Calculated properties

Crystal, Case, Method, Remark, C_Q(¹⁷O) [MHz]
amorphous InGaZnO4 with a low mass density of 5.53 g cm⁻³, "O atom (bonded to 2 In, 1 Ga and 1 Zn; 3.11 Å from the defect) at an O vacancy (charge +2; the missing O was bonded to 2 In and 2 Zn; nearest metals In at 2.0 Å, Zn at 2.5 Å, In at 2.6 Å, Zn at 3.1 Å and Zn at 3.3 Å)", HSE06 on r²SCAN geometries, such values missed their lab check; a learned potential made the glass; includes a lasting rearrangement of the glass, -3.35